DFT results

B3LYP run on Sr₁₃YCu₂₇PdO₂₈ (space group P1, triclinic) finished: formation energy per atom = -1.6 eV atom⁻¹
DFT-r2SCAN run on TaNi₁₃Pd₂Al₄ (space group P4/mmm, tetragonal) finished: average volume per atom = 12 Å³/atom
DFT-r2SCAN run on InHf2S4 (space group Cmcm) finished: modulus of rigidity (G) = 35 GPa, Young's modulus of elasticity = 89 GPa
DFT-HSE06 run on MgGa₂GeO₆ (space group R3, rhombohedral) finished: theoretical direct band gap = 4.99 eV, theoretical band gap in the presence of spin-orbit coupling = 4.82 eV
the RPA on parting layers (on PBEsol's orbitals, with r2SCAN+D4's spacing and relaxation) run on LaBiOS2 (space group C2/m) finished: RPA interlayer binding energy = 27.8 meV/Å²
DFT-r2SCAN run on LaNi₆Ge₄ (space group P6̄m2, hexagonal) finished: bulk elastic modulus = 155 GPa
DFT-HSE06 run on alamosite (lead metasilicate) finished: theoretical band gap = 4.2 eV
DFT-r2SCAN run on BaNi5Ga3 (space group P63/mmc) finished: formation energy per atom = -0.3 eV atom⁻¹
DFT-r2SCAN run on dimanganese arsenide (space group Pm, monoclinic) (remark: the magnetic order is undecided) finished: maximum on-site magnetic moment = 4.04 μ_B, magnetization = 0.00 T, absolute value of the spin polarization at E_F = 0.00 %, lowest energy among non-FM spin configurations, referenced to FM = -93 meV per magnetic atom; vs experimental value: Mn2As (P4/nmm): ordered moment 3.7 μB (for Mn, site I, neutron diffraction)
MS2 run on Pd6SiAs (space group Pmc21), interstitial He finished: net cell magnetic moment change ΔM for one added He atom = 0.00 μ_B
DFT-HSE06 run on Li2SrSiO4 (space group Ama2) finished: average volume per atom = 11 Å³/atom
DFT-r2SCAN run on MgAl4N4 (space group R-3m) finished: modulus of rigidity (G) = 104 GPa, Young's modulus of elasticity = 260 GPa
DFT-r2SCAN run on In7AsP6 (space group R3) finished: ε_∞ (r2SCAN) = 9.97
DFT-r2SCAN run on Nb₃Pd₇Te₂ (space group P4̄m2, tetragonal) finished: theoretical band gap = 0.0 eV
DFT-r2SCAN run on thallium niobate(210) (space group P4mm, tetragonal) finished: surface energy γ = 0.6 J m⁻²
HSE06+D3 run on BiTi₆S₁₃F (space group R3, rhombohedral) finished: theoretical direct band gap = 1.53 eV, density ρ = 3.55 g/cm^3, energy above the convex hull of competing phases = 126 meV per atom